Simulation summary

Formula & Space group & Theory & Theoretical energy band gap [eV] \\
\hline
HfTa2Os2 & I4/mmm & r2SCAN & 0.00 \\
As2 Ba1 In1 Na1 & Cmc21 & HSE06 & 0.84 \\